compound; symmetry; case; theory; remark; result; lab value
CH3F adsorbed on Si-terminated TaSi2(10-12); -; -; detailed balance with unit sticking on rev-vdW-DF2; this method missed its lab check on binding energies; "log10 k_des (s⁻¹) at 200 °C 12.1; log10 k_des (s⁻¹) at 300 °C 12.3; log10 k_des (s⁻¹) at 400 °C 12.4"; -
diamond cubic silicon; Fd-3m, #227; manganese interstitial, total spin moment of 5 μB in the +2 charge state and 4 μB in the +1 charge state; r2SCAN; this method missed its lab check; "(2+/+) double donor level above the valence band 0.03 eV; (2+/+) double donor level below the conduction band 0.75 eV"; Si (Fd-3m): defect level above the valence band 0.25 eV (for Mn, double donor, +/++, interstitial), defect level above the valence band 0.24 eV (for Mn, interstitial Mn, double donor, +/++ transition)
amorphous gallium zinc oxide with an atomic Ga:Zn ratio of 2:1; -; random atom, undefected; HSE06 ΔSCF on r2SCAN geometries; "not checked against measurements; a learned potential made the glass"; "highest Zn 2p core-level shift among 4 sites, relative to the mean Zn 2p binding energy of the defect-free film 0.12 eV; 1σ spread of the Zn 2p core-level binding-energy shift over 4 sites 0.12 eV"; -
amorphous In-Ga-Zn-O (In:Ga:Zn = 2:1:3); -; "In atom (with a share of the trapped electrons; neighbours O at 2.16, 2.23, 2.27, 2.31 and 2.44 Å; nearest metal Zn at 2.71 Å; 1.89 Å from the defect) at an O vacancy (charge 0; the missing O was bonded to 2 In and 1 Zn; nearest metals Zn at 1.7 Å, In at 1.9 Å, In at 2.1 Å, In at 3.3 Å and Zn at 3.5 Å)"; r2SCAN; "such values missed their lab check, which had only other elements; a learned potential made the glass; it may ionize in a larger cell"; "indium-115 quadrupolar coupling C_Q 229 MHz; quadrupolar asymmetry parameter ηQ 0.74"; -